DFT results

Compound & System & Theory & Remark & Result \\
\hline
amorphous In-Ga oxide (In:Ga = 3:1) & O atom (bonded to 2 In and 1 Ga; 3.93 Å from the defect) at interstitial H (charge -1; as H on metal; nearest metals In at 1.8 Å, In at 2.1 Å, In at 3.1 Å, In at 3.5 Å and In at 3.7 Å) & LAK on r2SCAN geometries & such values missed their lab check; a learned potential made the glass; usually not the lowest form at this charge & C_Q(¹⁷O) 4.33 MHz \\
a-InGaZnO$_{4}$ (low density, 5.24 g/cc) & O atom (bonded to 2 In, 1 Ga and 1 Zn; 3.28 Å from the defect) at an O vacancy holding one H (charge +1; as H on metal; the missing O was bonded to 2 In and 1 Ga; nearest metals In at 2.0 Å, Ga at 2.0 Å, In at 2.1 Å, Ga at 3.0 Å and In at 3.5 Å) & r²SCAN & such values missed their lab check; a learned potential made the glass & C_Q(¹⁷O) -2.02 MHz; asymmetry η$_{Q}$ of the quadrupole coupling tensor 0.69 \\
amorphous phase of In-Ga-Zn-O with 3:1:1 cation stoichiometry & O atom (bonded to 2 In and 1 Ga; 2.93 Å from the defect) at an O vacancy (charge +2; the missing O was bonded to 2 In and 1 Zn; nearest metals In at 2.6 Å, In at 2.6 Å, Zn at 2.9 Å, Ga at 3.1 Å and In at 3.5 Å) & LAK on r2SCAN geometries & such values missed their lab check; a learned potential made the glass; includes a lasting rearrangement of the glass & C_Q(¹⁷O) 4.29 MHz \\
amorphous In-Zn mixed oxide with a molar In-to-Zn ratio of 5:1 & O atom (bonded to 3 In and 1 Zn at 2.08 to 2.27 Å), defect-free, quenched sample 2 & LAK on r2SCAN geometries & such values missed their lab check; a learned potential made the glass & C_Q(¹⁷O) -1.88 MHz \\
amorphous phase of In-Ga-Zn-O with 1:3:2 cation stoichiometry & O atom (bonded to 2 Ga and 2 Zn; 3.21 Å from the defect) at an O vacancy (charge 0; the missing O was bonded to 1 In, 1 Ga and 2 Zn; nearest metals Ga at 1.4 Å, Zn at 1.4 Å, In at 2.5 Å, Zn at 2.7 Å and Zn at 3.4 Å) & LAK on r2SCAN geometries & such values missed their lab check; a learned potential made the glass & C_Q(¹⁷O) -2.51 MHz \\
amorphous phase of In-Ga-Zn-O with 1:1:2 cation stoichiometry & O atom (bonded to 1 Ga and 3 Zn at 1.87 to 2.21 Å), defect-free, quenched sample 3 & r²SCAN & such values missed their lab check; a learned potential made the glass & C_Q(¹⁷O) -4.57 MHz; asymmetry η$_{Q}$ of the quadrupole coupling tensor 0.76 \\
amorphous phase of In-Ga-Zn-O with 5:1:3 cation stoichiometry & O atom (bonded to 2 In, 1 Ga and 1 Zn; 3.04 Å from the defect) at an O vacancy holding one H (charge +1; as H on metal; the missing O was bonded to 2 In and 2 Zn; nearest metals Zn at 1.7 Å, In at 2.5 Å, In at 2.7 Å, Zn at 2.8 Å and Ga at 3.1 Å) & r²SCAN & such values missed their lab check; a learned potential made the glass; includes a lasting rearrangement of the glass & C_Q(¹⁷O) -3.38 MHz; asymmetry η$_{Q}$ of the quadrupole coupling tensor 0.61 \\
amorphous In-Ga-Zn oxide (In:Ga:Zn = 2:1:1) & O atom (bonded to 1 In, 1 Ga and 2 Zn; 2.47 Å from the defect) at an O vacancy (charge 0; the missing O was bonded to 1 In, 1 Ga and 1 Zn; nearest metals Ga at 1.5 Å, In at 1.7 Å, Zn at 2.0 Å, Ga at 3.1 Å and Zn at 3.5 Å) & LAK on r2SCAN geometries & such values missed their lab check; a learned potential made the glass & C_Q(¹⁷O) -3.09 MHz \\